DFT results

When TiPdSi [P-6m2] is calculated with r2SCAN, the phonon contribution to the basal-plane electrical resistivity at 300 K is 41.47 micro-ohm cm, the c-axis resistivity due to electron-phonon scattering at 300 K is 14.68 micro-ohm cm, the EPC constant λ is 0.287 and the electron MFP at 300 K is 7.163 nm.